DFT results

Q: What does r2SCAN meta-GGA give for Zr5Si2As (I4/mcm)?
A: The average atomic basin volume of zirconium from Bader analysis is 16.8 Å3, the average atomic basin volume of silicon from Bader analysis is 21.6 Å3 and the average atomic basin volume of arsenic from Bader analysis is 25.9 Å3.

Task: estimate the r2SCAN meta-GGA result for HfAs<sub>8</sub>O<sub>18</sub> (C2/c).
Answer: average atomic basin volume of hafnium from Bader analysis 9.7 Å3, average atomic basin volume of arsenic from Bader analysis 12.0 Å3 and average atomic basin volume of oxygen from Bader analysis 14.6 Å3

Q: What does r2SCAN+rVV10 give for FrSbO3 (R-3)?
A: The average atomic basin volume of francium from Bader analysis is 43.5 Å3, the average atomic basin volume of antimony from Bader analysis is 9.4 Å3 and the average atomic basin volume of oxygen from Bader analysis is 16.5 Å3.

Task: estimate the r2SCAN+rVV10 result for Tl3In3SnBr8 (R-3m).
Answer: average atomic basin volume of thallium from Bader analysis 33.0 Å3, average atomic basin volume of indium from Bader analysis 31.8 Å3, average atomic basin volume of tin from Bader analysis 23.9 Å3 and average atomic basin volume of bromine from Bader analysis 39.2 Å3

Task: estimate the r2SCAN meta-GGA result for PuCrS<sub>3</sub> (Pnma).
Answer: average atomic basin volume of chromium from Bader analysis 9.6 Å3, average atomic basin volume of plutonium from Bader analysis 19.1 Å3 and average atomic basin volume of sulfur from Bader analysis 21.5 Å3

Q: What does r2SCAN+U give for CuSmCaO<sub>3</sub>Cl (P4/nmm)?
A: The average atomic basin volume of calcium from Bader analysis is 12.4 Å3, the average atomic basin volume of samarium from Bader analysis is 14.8 Å3, the average atomic basin volume of copper from Bader analysis is 10.3 Å3, the average atomic basin volume of oxygen from Bader analysis is 12.5 Å3 and the average atomic basin volume of chlorine from Bader analysis is 27.3 Å3.

Q: What does r2SCAN meta-GGA give for OsNa<sub>3</sub>H<sub>7</sub> (P4<sub>2</sub>/mnm)?
A: The average atomic basin volume of sodium from Bader analysis is 9.6 Å3, the average atomic basin volume of osmium from Bader analysis is 19.3 Å3 and the average atomic basin volume of hydrogen from Bader analysis is 10.1 Å3.

Task: estimate the r2SCAN meta-GGA result for SrFeTa2N4 (Cmcm).
Answer: average atomic basin volume of strontium from Bader analysis 14.4 Å3, average atomic basin volume of iron from Bader analysis 9.0 Å3, average atomic basin volume of tantalum from Bader analysis 10.9 Å3 and average atomic basin volume of nitrogen from Bader analysis 12.1 Å3